Simulation summary

Formula	Symmetry	Case	Method	Result
8H-zinc sulfide	-	+2% uniaxial strain along [0001], other dimensions held	SevenNet-l3i5 (machine-learned potential)	energy relative to the unstrained cell 3.093 meV/atom; uniaxial stress, positive in tension 2.417 GPa
Al2NP	R3m	-0.75% uniaxial strain along [0001]	GGA-PBE	energy relative to the unstrained cell 0.688 meV/atom; uniaxial stress, positive in tension -1.866 GPa
In4NP3	R3m	-3% uniaxial strain along [1-100]	GGA-PBE	energy relative to the unstrained cell 5.159 meV/atom; uniaxial stress, positive in tension -2.362 GPa
CuZr2	C2/m	-3.6% biaxial strain in the (010) plane, other dimensions held	EAM (force field)	energy relative to the unstrained cell 22.53 meV/atom; mean in-plane stress, positive in tension -4.998 GPa
NbZr3C4	R-3m	+2% biaxial strain in the (0001) plane	PET-OMat-S (machine-learned potential)	energy relative to the unstrained cell 14.41 meV/atom; mean in-plane stress, positive in tension 8.929 GPa
Ni3Pd2Co3	Pm	+1% biaxial strain in the (001) plane	MACE-MPA-0 (machine-learned potential)	energy relative to the unstrained cell 2.695 meV/atom; mean in-plane stress, positive in tension 3.429 GPa
WHfO4	P2_1/c	+1% uniaxial strain along [010], other dimensions held	MACE-MPA-0 (machine-learned potential)	energy relative to the unstrained cell 0.832 meV/atom; uniaxial stress, positive in tension 2.131 GPa
Mg3PAs	Pmm2	-3% biaxial strain in the (010) plane	LDA	energy relative to the unstrained cell 14.39 meV/atom; mean in-plane stress, positive in tension -3.537 GPa